First-principles data

At the DFT (r2SCAN) level, a selenium-on-arsenic substitution in AlAs (defect charge of +1) shows an on-site force constant of Se (in any direction) of 7.5 eV/Å².